Q: What does r²SCAN+rVV10 give for ReTl$_2$Cl$_5$F (I4mm, tetragonal)?
A: The E$_f$ is -1.3 eV atom⁻¹.

Q: What does r²SCAN+rVV10 give for PdSiTe4 (Cmc21)?
A: The DOS at the Fermi level is 0.29 per eV per atom.

Task: estimate the DFT-r2SCAN result for C-type Tm$_2$Si$_2$O$_7$.
Answer: ΔE(VB1–VB2) 0.07 eV

Q: What does DFT-HSE06 give for NaUO3Cl (P21/m)?
A: The calculated band gap E$_g$ is 3.8 eV.

Task: estimate the r²SCAN+rVV10 result for RbFrSe$_2$ (P-62m, hexagonal).
Answer: shortest Se–Se bond length 2.40 Å, d$_{NN}$(Rb–Se) 3.49 Å and d$_{NN}$(Fr–Se) 3.64 Å

Task: estimate the DFT-r2SCAN result for Rh$_{12}$TaSc$_3$ (P4/mmm, tetragonal).
Answer: E$_f$ -0.6 eV atom⁻¹

Task: estimate the DFT-r2SCAN result for CuIrHf$_2$ (Fm-3m, cubic).
Answer: mean net atomic charge of Hf from Bader analysis 1.62 e, mean net atomic charge of Ir from Bader analysis -2.49 e and mean net atomic charge of Cu from Bader analysis -0.76 e

Q: What does DFT-r2SCAN give for NiHfSb (P-6m2, hexagonal)?
A: The atomic volume is 18 Å^3/atom.

Task: estimate the r²SCAN+U result for PuNaRb$_2$O$_4$ (P2/m, monoclinic).
Answer: maximum sphere-projected spin moment 2.72 μ_B

Q: What does r²SCAN+rVV10 give for CrSe$_3$ (P2$_1$/c, monoclinic)?
A: The electron mass parallel to the b-axis is 0.44 m0, the electron effective mass along c is 0.71 m0 and the electron effective mass perpendicular to the bc plane is 14 m0.

Task: estimate the DFT-r2SCAN result for MnV$_3$Ta$_2$ (P6$_3$/mmc, hexagonal) (remark: metallic, and in good metals electrons carry most of the heat).
Answer: B/G 2.40, longitudinal speed of sound 5.70 km s⁻¹, transverse speed of sound 2.95 km s⁻¹, mean sound velocity v$_m$ 3.30 km s⁻¹, Debye temperature θ$_D$ 404 K and lower limit of lattice thermal conductivity 1.1 W m-1 K-1

Q: What does r²SCAN shifted to the HSE06 gap give for Ta$_2$O$_5$ (C2/m, monoclinic)?
A: The long-wavelength refractive index is 1.86, the high-frequency relative permittivity is 3.45, the real refractive index (589 nm) is 1.90, the birefringence in the long-wavelength limit is 0.141, the 589 nm birefringence is 0.150 and the V-number is 30.
Experiment gives Ta2O5 (phase not stated) a refractive index of 2.28 (at 400 nm) and an electronic permittivity of 4.8.